DFT results

formula & case & theory & remark & result \\
\hline
the reaction cyclo[CH2CH2CH2CH2CH]* → cyclo[CH2CH2CH2CHCH]* + H* on Si-terminated TaSi2(10-12) & - & harmonic transition-state theory on RPBE//rev-vdW-DF2 & - & log10 of the forward rate constant in s⁻¹ at 200 °C 1.8; log10 of the forward rate constant in s⁻¹ at 300 °C 3.7; log10 of the forward rate constant in s⁻¹ at 400 °C 5.1; log10(k$_{rev}$/s⁻¹) at 300 °C, per site at unit coverages 6.8 \\
polar Pca2₁ phase of HfO$_{2}$ with 12.5 cat.% Nb and N on 6.25% of anion sites & stress-free cell, one SQS of composition Hf$_{28}$Nb$_{4}$O$_{60}$N$_{4}$, uniform +P to -P reversal, polar ↔ spacer layers & DFT (r2SCAN) & not checked against measurements & switching barrier E$_{b}$ 68.6 meV per formula unit; energy of the switched state referenced to the as-built state, dopants staying on the same sites 36.0 meV per formula unit; half the switched polarization along c 52.8 μC cm⁻² \\
1,3-diisopropyltriazene adsorbed on bare Cu(111) & coverage 0.67 per nm², intact & vdW-DF2 & - & shortest bond from adsorbate N to surface Cu 2.16 Å \\
reaction SiH$_{2}$Cl* → SiHCl* + H* on Ru/Si-terminated CsCl-type RuSi(110) & - & RPBE//rev-vdW-DF2 & - & barrier height from the adsorbed reactant to the transition state 0.58 eV \\